Task: estimate the PBEsol result for a $\mathrm{Al_{V}}$[0] center in Ti$_{5}$VAlC$_{3}$ [R3m] (40-atom supercell, elemental reference states).
Answer: formation enthalpy -1.94 eV

Task: estimate the r²SCAN+D3(BJ)+SOC result for a $\mathrm{V_{Ti}}$[0] center (site 1 of 2) in HfTi$_{4}$S$_{10}$ [P$\bar{3}$m1] (45-atom supercell, elemental reference states) (remark: doubtful: it includes the strain energy of another functional's geometry).
Answer: formation enthalpy 6.33 eV

Q: What does PBEsol give for a $\mathrm{V_{K}}$[0] center (13-fold site) in K$_{2}$Na$_{2}$SSe [P4mm] (24-atom supercell, elemental reference states)?
A: The formation enthalpy is 2.98 eV.

Q: What does MS0 give for a neutral O interstitial in In6AlP5Sb2 [P1] (28-atom cell, from the pure elements) (remark: doubtful: it includes the strain energy of another functional's geometry)?
A: The formation enthalpy is -2.90 eV.